{"compound": "monoclinic ZrO2", "system": "defect pair of a Hf substitutional on Zr and the O self-interstitial, charge -2, atom: Zr with 8 O at 2.07 to 2.40 Å, 2.1 Å from the defect", "method": "r2SCAN ΔSCF", "remark": "such values missed their lab check, which had only other elements", "Zr 3d core-level binding energy shift from the defect-free crystal [eV]": -0.59, "Zr 3d initial-state CLS vs. defect-free bulk [eV]": -0.50, "final-state relaxation contribution to the Zr 3d BE shift from the perfect-lattice value [eV]": -0.09}
{"compound": "amorphous ZrO2 on an amorphous SiO2 substrate", "system": "Zr atom (bonded to 1 H at 1.81 Å and 5 O at 2.06 to 2.31 Å; bonded to the added H; 1.0 Å into the amorphous ZrO2 from the interface) at interstitial H (charge -1; 0.4 Å into the amorphous SiO2 from the interface) in a stack", "method": "PBEsol ΔSCF on HSE06 geometries", "remark": "atoms' shifts narrowly missed their lab check; one small model of the interface; includes a wider rearrangement of the stack", "ΔE_B(Zr 3d) referenced to the average line position inside the a-ZrO2 layer without the defect [eV]": -0.36, "ΔE_init(Zr 3d) relative to the mean binding energy inside defect-free a-ZrO2 [eV]": -0.42, "screening contribution to the Zr 3d binding-energy shift with respect to the average inside the a-ZrO2 without the defect [eV]": 0.06}
{"compound": "monoclinic HfO2", "system": "defect pair of a Zr substitutional on Hf and a Li interstitial defect, charge +1, atom: Zr with 7 O at 2.06 to 2.25 Å, part of the defect", "method": "r2SCAN ΔSCF", "remark": "such values missed their lab check, which had only other elements", "Zr 3d core-level binding energy shift relative to substitutional Zr on the Hf site in charge state 0 [eV]": 0.27, "initial-state component of the Zr 3d XPS chemical shift, referenced to zirconium substituting for hafnium in the 0 charge state [eV]": 0.27, "final-state contribution to the Zr 3d core-level shift relative to Zr on the Hf site in charge state 0 [eV]": 0.00}
{"compound": "orthorhombic-phase (100) Hf0.5Zr0.5O2 on top of a-SiO2", "system": "Zr atom (bonded to 1 H at 2.02 Å and 6 O at 2.15 to 2.33 Å; bonded to the added H; 1.5 Å into the orthorhombic Hf0.5Zr0.5O2 from the interface) at an O vacancy with added H (charge 0; spin moment 1 μB; 0.7 Å into the orthorhombic Hf0.5Zr0.5O2 from the interface) in a stack", "method": "r2SCAN ΔSCF on HSE06 geometries", "remark": "atoms' shifts narrowly missed their lab check; one small model of the interface; the alloy is an ordered stand-in; the mean of any spin-split line", "Zr 3d binding-energy shift relative to the defect-free orthorhombic Hf0.5Zr0.5O2 mean line [eV]": -1.69}
{"compound": "ZrO2/SiO2 gate stack on Si(001)", "system": "Zr atom (bonded to 5 O at 1.98 to 2.20 Å; 8.6 Å from the defect's centre; 0.7 Å into the amorphous SiO2 from the SiO2/ZrO2 interface nearest the channel's upper face) at interstitial H (charge +1; 0.9 Å into the Si from the Si/SiO2 interface at the channel's upper face) in a stack", "method": "HSE06 ΔSCF", "remark": "atoms' shifts narrowly missed their lab check; one small model of the interface; a final state kept from drawing electrons into an empty level; without the defect, a final state kept from drawing electrons into an empty level", "Zr 3d BE shift vs. the same atom without the defect [eV]": 0.08}